Simulation summary

r2SCAN predicts that the neutral V(Si) defect in Si2Y3 (space group P4/mbm) (30-atom supercell) has a density of states within about 0.4 eV of the Fermi level of 0.799 states/eV per atom. rVV10 predicts that a 2D sheet of ClI2InPb (space group Cmcm) (3L) (remark: doubtful) has a hole mass (harmonic mean over directions) of 0.870 m_e. AM05 gives the Ag(Ca) defect in ilmenite-type CaO3Sn (on 1 of 8 sublattice sites) a net spin moment of the cell of 0.998 μB and a largest spin moment on one atom of 0.369 μB. LDA predicts that a neutral Cd-on-Te antisite in wurtzite CdTe (space group P63mc) (36-atom cell) has a net spin moment of the cell of 0.000 μB and a largest spin moment on one atom of 0.000 μB.